First-principles data

| crystal | symmetry | case | method | remark | E_form [eV] |
|---|---|---|---|---|---|
| cubic lanthanum hexaboride | #221 | neutral lanthanum interstitial (La_i), 28-atom cell, La-rich | rSCAN | doubtful: it includes the strain energy of another functional's geometry | 10.29 |
| Au5Cd8 | I-43m | neutral Au interstitial, 26-atom cell, Cd-rich | r2SCAN+D3(BJ) | doubtful | 0.55 |
| Ga2AlSb3 | Cm | neutral Sb vacancy (next to 1 Al and 3 Ga), 30-atom cell, from the pure elements | PBEsol | doubtful | 2.90 |
| orthorhombic lithium chloride | #71 | neutral lithium monovacancy (VLi), under -2% of biaxial strain in the (110) plane, 32-atom cell, Li-rich | MACE-MPA-0+D3(BJ) (machine-learned potential) | - | 4.51 |
| Al2AsP | P-4m2 | neutral Al-on-As antisite, 32-atom cell, from the pure elements | PBE | - | 3.78 |
| orthorhombic TaNbN2 | #51 | neutral nitrogen monovacancy (VN) (next to 2 Nb and 4 Ta), 32-atom cell, from the pure elements | r2SCAN | doubtful: it includes the strain energy of another functional's geometry | 3.17 |
| TaNbC2 | P4/mmm | neutral Ta vacancy, 32-atom cell, from the pure elements | RPBE | doubtful: it includes the strain energy of another functional's geometry | 4.10 |
| WMoN2 | P3m1 | neutral N vacancy (next to 3 Mo and 1 W), 36-atom cell, from the pure elements | r2SCAN | - | 1.36 |
| BiSb3Te6 | - | neutral antimony monovacancy (VSb) (site 3 of 3) in a sheet, 20-atom cell, from the pure elements | SCAN | doubtful: it includes the strain energy of another functional's geometry | 1.69 |
| tetragonal MgAg2SiS4 | #82 | neutral silicon interstitial (Si_i), 32-atom cell, from the pure elements | PBEsol | - | 2.46 |
| tetragonal Ti3CN2 | #139 | neutral titanium monovacancy (VTi) (next to 4 C and 2 N), 30-atom cell, from the pure elements | LDA | doubtful: it includes the strain energy of another functional's geometry | 6.84 |
| chalcopyrite CuGaSe2 | I-42d | neutral Ga-on-Cu antisite, 32-atom cell, from the pure elements | PBEsol | - | 1.53 |